1. chalcopyrite CuAlSe<sub>2</sub> (space group I-42d), (110) face, CuAlSe<sub>2</sub>-terminated, with CuAlSe<sub>2</sub> beneath: DFT (r2SCAN) outward relaxation of surface Cu atoms relative to the slab center -0.58 Å, outward relaxation of surface Al atoms relative to the slab center -0.67 Å
2. Na<sub>6</sub>MgS<sub>4</sub> (space group P6<sub>3</sub>mc), point defect Li<sub>Mg</sub>: r2SCAN with HSE06 band edges no-phonon line energy for electron trapping by the defect in charge state 0 2.33 eV, lattice reorganization energy λ (e⁻ capture, initial q = 0) 0.86 eV, mean energy of the phonons coupled to electron capture by a center of charge 0 29 meV, HR factor S, lower limit (e⁻ capture, charge state 0) 29.9, configuration-coordinate crossing-point barrier for electron capture by the 0 charge state 0.63 eV, luminescence peak if a centre of charge 0 captures an electron radiatively 1.47 eV